Simulation summary

crystal; system; functional; remark; result
H-terminated Si(001)-(2×1); reaction SiHSiH3(g) + H* → SiH2(SiH3)* (insertion in a surface bond) at a surface Ge atom next to Si, lateral cell area of 2.36 nm²; r²SCAN+rVV10; a structure isn't fully relaxed; zero-point energy correction to the reaction energy from the separated reactants to the product 0.12 eV
glassy InGaZnO4; "O atom (bonded to 1 In, 1 Ga and 1 Zn; 3.21 Å from the defect) at interstitial H (charge +1; as a hydroxyl; nearest metals Zn at 2.4 Å, Zn at 2.5 Å, Zn at 2.6 Å, In at 2.7 Å and Zn at 2.9 Å)"; HSE06 on r²SCAN geometries; "such values missed their lab check; a learned potential made the glass; includes a lasting rearrangement of the glass; the sign means little, as η is near 1"; ¹⁷O quadrupolar coupling constant C_Q -2.84 MHz